Computed values

Q: What does CCSD(T) at the basis limit give for H2(HO)Si-OSiF3?
A: The Si-O bond energy is 6.357 eV and the reaction energy with an F atom is -0.569 eV.